Simulation summary

MnPt4 (I4/m) by r²SCAN => bulk modulus 227 GPa
LaCd3As3 (Ama2) by r2SCAN+rVV10 => formation energy -0.67 eV per atom